Computed values

Within r2SCAN+rVV10, a zero-bias MIM junction of FE Hf0.5Zr0.5O2(001) (Pca2_1) with Hf(0001) on both sides (8 cation planes thick, ordered alloy, hcp Hf strained to fit the film, abrupt single-domain model, polarization counted from cubic fluorite, polarized from bottom to top, with one O moved from the film's outermost layer into the electrode at the top interface, one per 79 Å², neutral cell, planes counted from the interface that the polarization points away from) (remark: not checked against measurements; the electrode is strained by up to 5.1%) is found to have a mean net Bader charge on the cations of cation layer 1 of 2.28 e, a mean net Bader charge on the cations of cation layer 2 of 2.67 e, a mean net Bader charge on the cations of cation layer 3 of 2.67 e, a mean net Bader charge on the cations of cation layer 4 of 2.67 e, a mean net Bader charge on the cations of cation layer 5 of 2.67 e and a mean net Bader charge on the cations of cation layer 6 of 2.67 e.
the short-circuited Cr/PbZr0.5Ti0.5O3/Cr heterostructure (tetragonal P4mm film, all layers (001)-oriented) (17 cation planes thick, ending in (Zr,Ti)O2, ordered alloy, bcc Cr strained to fit the film, abrupt single-domain model, planes counted from the interface that the polarization points away from) was studied in r2SCAN+rVV10 (remark: not checked against measurements), where its mean net Bader charge on the cations of cation layer 1 equals 2.32 e, its mean net Bader charge on the cations of cation layer 2 equals 1.40 e, its mean net Bader charge on the cations of cation layer 3 equals 2.46 e, its mean net Bader charge on the cations of cation layer 4 equals 1.40 e, its mean net Bader charge on the cations of cation layer 5 equals 2.46 e and its mean net Bader charge on the cations of cation layer 6 equals 1.40 e.